First-principles data

SnZn4S3Se2 (space group Imm2) by RS-DDH => theoretical band gap 1.56 eV
Fe₃Ni₅ (space group Cmmm, orthorhombic) by DFT-r2SCAN => theoretical band gap 0.00 eV